{"formula": "atomic O on the Si/Ti-terminated C54-TiSi2(131) surface", "case": "axes a < b < c, the most weakly bound atom of an adsorbed layer of 5.4 O atoms/nm² (4 per cell), with the others left on the surface, most stable site", "xc": "rev-vdW-DF2", "largest shift in a host atom's position caused by all oxygen atoms in the cell [Å]": 0.27, "E_strain of the host lattice (whole cell, due to all O atoms) [eV]": 0.69}
{"formula": "transition state for diffusion of O into the Si-terminated hexagonal MoSi2(10-11) surface", "case": "1.4 O atoms/nm², between its most stable site on the surface and that up to 2.15 Å deep", "xc": "rev-vdW-DF2", "remark": "the saddle leads to a state with a displaced host atom", "maximal displacement magnitude among host atoms [Å]": 1.58, "elastic energy of the host crystal [eV]": 1.86}
{"formula": "interstitial nitrogen just below the silicon-terminated (112) surface of tetragonal WSi₂", "case": "the most weakly bound atom of an adsorbed layer of 9.7 N atoms/nm² (8 per cell), with the others left on the surface, most stable site up to 2.15 Å deep", "xc": "rev-vdW-DF2", "remark": "the layer reconstructs the surface, and other reconstructions may be lower", "largest shift in a host atom's position caused by all nitrogen atoms in the cell [Å]": 1.76, "E_strain of the host lattice (whole cell, due to all N atoms) [eV]": 6.41}
{"formula": "interstitial Cl beneath the TiN(100) surface", "case": "1.4 Cl atoms/nm², most stable site 2.15 to 4.3 Å deep", "xc": "rev-vdW-DF2", "maximal displacement magnitude among host atoms [Å]": 0.77, "elastic energy of the host crystal [eV]": 6.82}
{"formula": "interstitial Cl in the subsurface of Si-terminated Mo₃Si(110)", "case": "1.5 Cl atoms/nm², most stable site 2.15 to 4.3 Å deep", "xc": "rev-vdW-DF2", "maximal displacement magnitude among host atoms [Å]": 0.99, "elastic energy of the host crystal [eV]": 4.12}
{"formula": "subsurface O interstitial at the Ir(211) stepped surface", "case": "the most weakly bound atom of an adsorbed layer of 5.5 O atoms/nm² (4 per cell), with the others left on the surface, most stable site up to 2.15 Å deep", "xc": "rev-vdW-DF2", "largest shift in a host atom's position caused by all oxygen atoms in the cell [Å]": 0.66, "E_strain of the host lattice (whole cell, due to all O atoms) [eV]": 3.09}
{"formula": "atomic N on the Al/Ni-terminated NiAl(110) surface", "case": "the most weakly bound atom of an adsorbed layer of 5.7 N atoms/nm² (4 per cell), with the others left on the surface, most stable site", "xc": "rev-vdW-DF2", "largest shift in a host atom's position caused by all nitrogen atoms in the cell [Å]": 0.71, "E_strain of the host lattice (whole cell, due to all N atoms) [eV]": 1.84}
{"formula": "atomic oxygen incorporated interstitially just below the (110)-oriented W surface", "case": "the most weakly bound atom of an adsorbed layer of 5.3 O atoms/nm² (3 per cell), with the others left on the surface, most stable site up to 2.15 Å deep", "xc": "rev-vdW-DF2", "remark": "metastable, as a structure with another adatom moved lies lower", "largest shift in a host atom's position caused by all oxygen atoms in the cell [Å]": 0.73, "E_strain of the host lattice (whole cell, due to all O atoms) [eV]": 2.38}
{"formula": "adsorbed S on the stepped (321) face of Mo", "case": "1.8 S atoms/nm², most stable site", "xc": "rev-vdW-DF2", "maximal displacement magnitude among host atoms [Å]": 0.08, "elastic energy of the host crystal [eV]": 0.11}
{"formula": "interstitial Cl in the subsurface of Si-terminated IrSi(011)", "case": "axes b < a < c, 1.3 Cl atoms/nm², most stable site up to 2.15 Å deep", "xc": "rev-vdW-DF2", "remark": "a host atom moved far off its site; metastable, as a structure with a displaced host atom lies over 1 eV lower", "maximal displacement magnitude among host atoms [Å]": 1.45, "elastic energy of the host crystal [eV]": 4.36}
{"formula": "subsurface interstitial Cl under the Si-terminated PtSi(011) surface", "case": "axes b < a < c, 1.3 Cl atoms/nm², most stable site 2.37 to 4.73 Å deep", "xc": "rev-vdW-DF2", "remark": "metastable, as a structure with a displaced host atom lies lower", "maximal displacement magnitude among host atoms [Å]": 1.06, "elastic energy of the host crystal [eV]": 3.90}
{"formula": "first-order saddle point for O diffusion into the stepped Ru(10-15) surface", "case": "the most weakly bound atom of an adsorbed layer of 14.8 O atoms/nm² (15 per cell), with the others left on the surface, between its most stable site up to 2.15 Å deep and that 2.15 to 4.3 Å deep", "xc": "rev-vdW-DF2", "largest shift in a host atom's position caused by all oxygen atoms in the cell [Å]": 0.53, "E_strain of the host lattice (whole cell, due to all O atoms) [eV]": 3.97}